{"formula": "rhombohedral boron carbide", "case": "neutral V(B) (next to 6 B), supercell of 60 atoms", "xc": "r²SCAN", "mean outward shift of the defect site's first shell of neighbours [Å]": 0.032, "largest shift of a host atom [Å]": 0.174}
{"formula": "In₃Al₂GaN₆", "sg": "P31m", "case": "neutral Ga(Al), supercell of 36 atoms", "xc": "PBEsol", "mean outward shift of the defect site's first shell of neighbours [Å]": 0.049, "largest shift of a host atom [Å]": 0.049}
{"formula": "Na2CoSnO4", "sg": "C2/m", "case": "neutral O vacancy (next to 2 Co, 3 Na and 1 Sn), 32-atom cell", "xc": "PBE", "mean outward shift of the defect site's first shell of neighbours [Å]": 0.034, "largest shift of a host atom [Å]": 0.223}
{"formula": "spinel MnIn₂O₄", "case": "neutral In(Mn), supercell of 28 atoms", "xc": "PBEsol", "mean outward shift of the defect site's first shell of neighbours [Å]": 0.045, "largest shift of a host atom [Å]": 0.045}